Relaxed structures from a DFT study of Lu on Hf's site next to Si on Hf's site in HfO2 (P21/c)

They can include metastable forms and reference structures, such as a clean host or a free molecule. Learned potentials proposed many of the starting structures, and made any amorphous part.

A periodic cell (Hf46LuO96Si, charge -1), relaxed in HSE06:
144
Lattice="-4.2463 10.3485 -5.2284 4.2463 10.3485 5.2284 11.134 -5.1742 -5.2284" pbc="T T T"
Hf 7.731 7.543 -8.97
O 6.052 6.675 -8.146
O 6.699 9.129 -7.735
O 6.836 4.373 -7.383
O 8.558 1.718 -7.053
O 8.486 6.672 -7.138
O 3.356 6.901 -7.053
Hf 5.116 7.95 -6.751
Hf -0.022 7.974 -6.768
Hf 5.156 2.876 -6.663
Si 7.87 5.309 -6.413
Hf 7.339 0.236 -6.317
Hf 2.201 5.408 -6.313
Hf 2.218 10.543 -6.308
Hf 7.33 10.571 -6.324
O 9.122 4.307 -6.147
O 9.043 -0.885 -6.025
O 3.88 4.307 -6.009
O 9.043 9.441 -6.017
O -1.206 9.454 -6.023
O 3.931 9.472 -6.001
O 10.922 -3.845 -5.397
O 5.752 1.265 -5.365
O 0.608 6.509 -5.352
O 10.927 6.555 -5.37
O 10.899 1.313 -5.344
O 0.653 11.674 -5.339
O 5.794 11.691 -5.331
O 10.911 11.678 -5.347
O 5.464 6.652 -5.216
O 1.118 9.011 -5.123
O 6.288 9.055 -5.128
O 6.085 3.715 -4.976
O 7.828 5.931 -4.843
O 8.084 0.897 -4.452
O -2.152 11.249 -4.47
O 2.873 6.008 -4.399
O 2.966 11.22 -4.411
O 8.118 11.259 -4.421
Hf -0.451 10.14 -4.155
Hf 4.691 10.132 -4.15
Hf 9.779 -0.214 -4.132
Hf 4.673 4.983 -4.145
Lu 9.776 4.988 -4.111
Hf 9.795 10.139 -4.14
Hf 9.808 15.417 -4.096
Hf 6.833 7.492 -3.799
Hf 6.883 2.355 -3.664
Hf 12.019 2.39 -3.694
Hf 1.785 7.553 -3.706
Hf 12.037 7.553 -3.71
Hf 1.781 12.708 -3.698
Hf 12.098 12.695 -3.718
Hf 6.964 12.754 -3.672
O 8.621 8.571 -3.491
O 8.534 -1.623 -3.394
O 8.563 3.421 -3.358
O 3.462 3.479 -3.374
O -1.595 8.622 -3.434
O 3.492 8.638 -3.403
O -1.677 13.803 -3.363
O 3.475 13.835 -3.393
O 8.744 13.864 -3.338
O 5.308 1.236 -2.722
O 10.454 1.266 -2.729
O 0.208 6.432 -2.73
O 5.328 6.421 -2.674
O 10.517 6.497 -2.691
O 0.199 11.603 -2.734
O 5.379 11.618 -2.74
O 10.497 11.716 -2.727
O 5.304 16.787 -2.738
O 5.784 -1.258 -2.51
O 0.682 3.924 -2.508
O 0.701 9.099 -2.516
O 5.814 9.074 -2.52
O 10.896 9.149 -2.514
O 0.651 14.241 -2.474
O 5.812 14.274 -2.494
O 5.786 3.909 -2.43
O 10.963 3.89 -2.442
O 7.719 6.735 -1.998
O 2.525 1.684 -1.838
O 7.64 1.677 -1.775
O 12.789 1.705 -1.808
O 2.514 6.887 -1.802
O 12.81 6.877 -1.832
O 2.528 12.048 -1.82
O 7.686 12.09 -1.79
O 2.516 17.214 -1.831
Hf 9.346 7.949 -1.577
Hf -0.893 2.817 -1.544
Hf 4.229 2.8 -1.52
Hf 9.353 2.8 -1.524
Hf -0.825 7.944 -1.542
Hf 4.237 7.975 -1.523
Hf -0.899 13.144 -1.526
Hf 4.236 13.149 -1.531
Hf 1.343 0.216 -1.096
Hf 1.341 5.386 -1.078
Hf 6.46 5.38 -1.083
Hf 11.592 5.397 -1.09
Hf 1.327 10.556 -1.082
Hf 6.474 10.573 -1.108
Hf 1.324 15.728 -1.098
O 3.025 4.267 -0.758
O 8.169 4.268 -0.759
O 13.32 4.32 -0.763
O 8.14 9.418 -0.822
O 3.055 9.475 -0.793
O 3.039 14.632 -0.791
O 4.88 6.498 -0.098
O 9.994 6.497 -0.128
O 4.895 11.669 -0.137
O 0.22 3.843 0.101
O 0.281 8.982 0.08
O 5.365 9.016 0.117
O 10.476 9.004 0.091
O 0.234 14.213 0.115
O 5.346 14.179 0.109
O 5.349 3.844 0.154
O 10.519 3.858 0.152
O 0.231 19.383 0.225
O 2.073 6.053 0.807
O 7.227 6.097 0.757
O 12.313 6.077 0.784
O 2.083 11.234 0.794
O 7.214 11.226 0.771
O 2.091 16.405 0.78
Hf 3.77 4.945 1.11
Hf 8.93 4.962 1.086
Hf 3.793 10.133 1.086
Hf 8.921 10.121 1.067
Hf 3.818 15.302 1.077
Hf 6.007 7.539 1.528
Hf 11.132 7.569 1.522
Hf 6.037 12.717 1.517
O 2.61 8.648 1.837
O 7.709 8.652 1.819
O 2.602 13.842 1.817
O 4.447 6.412 2.505
O 4.46 11.607 2.471
O 4.914 9.078 2.762
Hf 3.334 7.994 3.738

A periodic cell (Hf46LuO96Si, charge -1), relaxed in DD-r2SCAN (22% exact exchange):
144
Lattice="-4.2408 10.328 -5.2028 4.2408 10.328 5.2028 11.0645 -5.164 -5.2028" pbc="T T T"
Hf 7.668 7.53 -8.925
O 5.998 6.656 -8.097
O 6.653 9.111 -7.703
O 6.797 4.361 -7.361
O 8.413 6.674 -7.089
O 8.481 1.74 -6.997
O 3.306 6.908 -7.001
Hf 5.073 7.935 -6.719
Hf -0.037 7.955 -6.733
Hf 5.116 2.865 -6.634
Si 7.815 5.3 -6.383
Hf 7.285 0.231 -6.285
Hf 2.174 5.394 -6.282
Hf 2.189 10.521 -6.278
Hf 7.277 10.547 -6.294
O 9.079 4.321 -6.137
O 8.999 -0.861 -6.015
O 3.861 4.317 -5.999
O 8.994 9.438 -6.003
O -1.2 9.456 -6.01
O 3.91 9.475 -5.989
O 10.849 -3.835 -5.365
O 5.705 1.265 -5.334
O 10.827 1.313 -5.313
O 0.588 6.499 -5.32
O 10.854 6.544 -5.34
O 0.631 11.653 -5.309
O 5.747 11.67 -5.3
O 10.836 11.657 -5.314
O 5.424 6.639 -5.194
O 1.107 8.992 -5.102
O 6.249 9.034 -5.107
O 6.055 3.708 -4.964
O 7.77 5.903 -4.811
O 8.02 0.876 -4.414
O 2.84 5.979 -4.362
O -2.164 11.208 -4.432
O 2.927 11.18 -4.372
O 8.055 11.218 -4.383
Hf 9.725 -0.209 -4.113
Hf 4.647 4.975 -4.129
Lu 9.719 4.981 -4.092
Hf -0.456 10.123 -4.133
Hf 4.66 10.116 -4.129
Hf 9.74 10.122 -4.118
Hf 9.753 15.387 -4.074
Hf 6.794 7.479 -3.783
Hf 11.95 2.389 -3.676
Hf 1.768 7.539 -3.689
Hf 11.966 7.541 -3.692
Hf 1.762 12.686 -3.68
Hf 6.921 12.732 -3.655
Hf 12.026 12.677 -3.695
Hf 6.84 2.354 -3.648
O 8.585 8.536 -3.491
O 8.498 -1.637 -3.396
O 8.529 3.396 -3.361
O 3.452 3.454 -3.377
O -1.581 8.585 -3.434
O 3.481 8.603 -3.403
O -1.665 13.76 -3.362
O 3.464 13.789 -3.393
O 8.707 13.817 -3.338
O 5.27 1.233 -2.705
O 10.391 1.261 -2.71
O 0.195 6.416 -2.712
O 5.292 6.407 -2.661
O 10.456 6.479 -2.675
O 0.186 11.578 -2.716
O 5.34 11.593 -2.722
O 10.433 11.684 -2.708
O 5.266 16.75 -2.72
O 5.757 -1.252 -2.502
O 0.682 3.918 -2.501
O 0.698 9.082 -2.508
O 5.788 9.057 -2.512
O 10.846 9.128 -2.506
O 0.649 14.215 -2.467
O 5.786 14.247 -2.487
O 5.761 3.904 -2.427
O 10.911 3.884 -2.436
O 7.67 6.734 -1.976
O 2.495 1.701 -1.812
O 12.712 1.719 -1.783
O 2.487 6.892 -1.779
O 12.731 6.883 -1.805
O 2.499 12.044 -1.794
O 7.633 12.081 -1.765
O 2.486 17.2 -1.802
O 7.585 1.696 -1.749
Hf 9.302 7.93 -1.568
Hf -0.887 2.808 -1.537
Hf 4.208 2.791 -1.514
Hf 9.307 2.791 -1.516
Hf -0.823 7.926 -1.532
Hf 4.216 7.956 -1.517
Hf -0.897 13.115 -1.519
Hf 4.215 13.121 -1.523
Hf 1.334 0.212 -1.091
Hf 1.332 5.372 -1.074
Hf 6.425 5.366 -1.078
Hf 11.534 5.382 -1.085
Hf 1.318 10.533 -1.077
Hf 6.439 10.547 -1.102
Hf 1.315 15.694 -1.09
O 3.024 4.278 -0.772
O 8.141 4.277 -0.771
O 13.269 4.328 -0.775
O 8.113 9.415 -0.834
O 3.053 9.474 -0.807
O 3.037 14.624 -0.804
O 4.852 6.488 -0.094
O 9.942 6.486 -0.123
O 4.867 11.648 -0.131
O 0.229 3.834 0.095
O 5.332 3.835 0.147
O 10.476 3.848 0.145
O 0.286 8.964 0.077
O 5.348 8.997 0.111
O 10.435 8.985 0.085
O 5.329 14.15 0.103
O 0.241 14.184 0.11
O 0.241 19.343 0.216
O 2.054 6.023 0.819
O 12.246 6.044 0.799
O 7.184 6.067 0.77
O 2.064 11.192 0.807
O 7.169 11.185 0.784
O 2.069 16.356 0.797
Hf 3.759 4.939 1.104
Hf 8.894 4.955 1.081
Hf 3.781 10.116 1.08
Hf 8.884 10.104 1.063
Hf 3.805 15.276 1.072
Hf 5.982 7.528 1.522
Hf 11.083 7.555 1.514
Hf 6.013 12.695 1.509
O 2.619 8.612 1.811
O 7.692 8.616 1.795
O 2.612 13.794 1.79
O 4.427 6.398 2.499
O 4.441 11.582 2.464
O 4.907 9.063 2.742
Hf 3.334 7.974 3.72

A periodic cell (Hf46LuO96Si, charge -1), relaxed in r2SCAN:
144
Lattice="-4.2421 10.3633 -5.2226 4.2421 10.3633 5.2226 11.0983 -5.1817 -5.2226" pbc="T T T"
Hf 7.698 7.551 -8.961
O 6.02 6.681 -8.131
O 6.684 9.143 -7.73
O 6.816 4.379 -7.388
O 8.443 6.701 -7.112
O 8.513 1.747 -7.023
O 3.328 6.932 -7.027
Hf -0.024 7.987 -6.758
Hf 5.139 2.879 -6.66
Hf 5.1 7.965 -6.742
Si 7.841 5.322 -6.402
Hf 7.31 0.238 -6.312
Hf 2.188 5.417 -6.308
Hf 2.203 10.562 -6.304
Hf 7.301 10.588 -6.319
O 9.11 4.333 -6.156
O 9.028 -0.863 -6.041
O 3.879 4.332 -6.022
O -1.195 9.488 -6.036
O 3.927 9.507 -6.016
O 9.022 9.471 -6.028
O 10.879 -3.848 -5.389
O 5.723 1.271 -5.356
O 10.883 6.564 -5.362
O 10.857 1.318 -5.335
O 0.595 6.521 -5.342
O 0.637 11.694 -5.332
O 5.765 11.71 -5.323
O 10.867 11.696 -5.338
O 5.448 6.656 -5.22
O 1.121 9.022 -5.12
O 6.275 9.063 -5.124
O 6.084 3.723 -4.982
O 7.805 5.925 -4.817
O 8.048 0.879 -4.429
O 2.857 6.001 -4.378
O -2.162 11.245 -4.446
O 2.942 11.217 -4.386
O 8.082 11.256 -4.397
Hf 9.755 -0.216 -4.126
Hf 4.667 4.987 -4.142
Lu 9.758 4.99 -4.107
Hf 4.678 10.145 -4.143
Hf -0.449 10.153 -4.148
Hf 9.771 10.152 -4.132
Hf 9.784 15.436 -4.086
Hf 6.815 7.501 -3.797
Hf 6.863 2.357 -3.664
Hf 11.982 2.391 -3.692
Hf 1.776 7.56 -3.705
Hf 11.998 7.562 -3.708
Hf 1.77 12.724 -3.696
Hf 12.059 12.713 -3.713
Hf 6.94 12.77 -3.671
O 8.609 8.567 -3.505
O 8.521 -1.643 -3.412
O 8.553 3.41 -3.376
O 3.464 3.466 -3.393
O -1.583 8.617 -3.448
O 3.492 8.632 -3.419
O -1.665 13.807 -3.377
O 3.476 13.835 -3.409
O 8.728 13.865 -3.353
O 5.284 1.237 -2.717
O 10.415 1.265 -2.723
O 0.195 6.438 -2.724
O 5.304 6.429 -2.675
O 10.478 6.499 -2.689
O 0.188 11.616 -2.729
O 5.354 11.633 -2.736
O 10.458 11.724 -2.722
O 5.279 16.807 -2.733
O 5.778 -1.256 -2.51
O 0.691 3.933 -2.508
O 0.707 9.114 -2.515
O 5.807 9.09 -2.52
O 10.879 9.16 -2.513
O 0.658 14.263 -2.474
O 5.806 14.297 -2.494
O 5.781 3.92 -2.435
O 10.944 3.898 -2.444
O 7.687 6.765 -1.975
O 2.506 1.707 -1.817
O 7.607 1.703 -1.753
O 12.745 1.724 -1.787
O 2.497 6.915 -1.784
O 12.763 6.907 -1.809
O 2.51 12.084 -1.799
O 7.654 12.124 -1.769
O 2.497 17.26 -1.807
Hf 9.327 7.963 -1.572
Hf -0.886 2.822 -1.541
Hf 4.223 2.806 -1.518
Hf 9.332 2.807 -1.521
Hf -0.82 7.957 -1.536
Hf 4.23 7.989 -1.521
Hf -0.896 13.165 -1.523
Hf 4.229 13.17 -1.528
Hf 1.337 0.218 -1.097
Hf 1.335 5.396 -1.08
Hf 6.44 5.39 -1.084
Hf 11.56 5.406 -1.091
Hf 1.321 10.574 -1.084
Hf 6.455 10.589 -1.108
Hf 1.318 15.753 -1.098
O 3.031 4.292 -0.777
O 8.16 4.294 -0.777
O 13.298 4.343 -0.78
O 8.132 9.449 -0.84
O 3.059 9.507 -0.812
O 3.044 14.674 -0.81
O 4.86 6.511 -0.098
O 9.962 6.509 -0.125
O 4.875 11.689 -0.134
O 0.232 3.846 0.098
O 5.347 3.847 0.149
O 10.503 3.861 0.147
O 0.291 8.994 0.08
O 5.364 9.027 0.114
O 10.462 9.016 0.087
O 0.245 14.23 0.112
O 5.345 14.197 0.106
O 0.243 19.408 0.219
O 2.06 6.044 0.824
O 7.199 6.085 0.778
O 12.274 6.065 0.803
O 2.069 11.23 0.812
O 7.186 11.223 0.79
O 2.075 16.41 0.801
Hf 3.767 4.95 1.11
Hf 8.914 4.967 1.087
Hf 3.79 10.145 1.086
Hf 8.905 10.135 1.069
Hf 3.815 15.322 1.078
Hf 5.992 7.549 1.525
Hf 11.104 7.577 1.517
Hf 6.023 12.733 1.513
O 2.62 8.641 1.816
O 7.706 8.644 1.799
O 2.613 13.84 1.794
O 4.431 6.418 2.505
O 4.443 11.62 2.471
O 4.917 9.094 2.755
Hf 3.337 8.007 3.737
